Calculated properties

When Mn on Ga's site in wurtzite GaN (space group P63mc) (charge -1, spin 5/2, about C3v symmetry, nucleus: Mn with 4 N at 2.07 to 2.08 Å, part of the defect and with the most spin) is calculated with HSE (remark: transition-metal guests' couplings missed their lab check; the orbital term is left out, and may be large), the ⁵⁵Mn Fermi contact parameter is -108 MHz and the ⁵⁵Mn dipolar HFC constant (A∥ − A_iso)/2 is 0.18 MHz.
We ran DD-PBE0 on HSE06 geometries on Si-site Mn in 4H-SiC (4H polytype, charge +1, spin 1, on the hexagonal site of Si, about C3v symmetry, nucleus: Mn with 4 C at 1.91 to 1.92 Å, part of the defect and with the most spin) (remark: transition-metal guests' couplings missed their lab check; may be spin-contaminated; the orbital term is left out, and may be large) and found that its ⁵⁵Mn Fermi contact parameter is -70.5 MHz and its ⁵⁵Mn dipolar HFC constant (A∥ − A_iso)/2 is 1.06 MHz.
When Zn-site Mn in ZnO (charge +1, spin 2, about Cs symmetry, nucleus: Mn with 4 O at 1.88 to 1.94 Å, part of the defect and with the most spin) is calculated with DD-PBE0 on HSE06 geometries (remark: transition-metal guests' couplings missed their lab check; the orbital term is left out, and may be large), the ⁵⁵Mn Fermi contact parameter is -123 MHz and the ⁵⁵Mn dipolar HFC constant (A∥ − A_iso)/2 is 25.2 MHz.
When Hf-site Mn in monoclinic HfO2 (space group P21/c, monoclinic) (charge +2, spin 5/2, about C1 symmetry, nucleus: Mn with 6 O at 1.83 to 2.05 Å, part of the defect and with the most spin) is calculated with HSE (remark: transition-metal guests' couplings missed their lab check; the orbital term is left out, and may be large), the ⁵⁵Mn Fermi contact parameter is -80.0 MHz and the ⁵⁵Mn dipolar HFC constant (A∥ − A_iso)/2 is 4.06 MHz.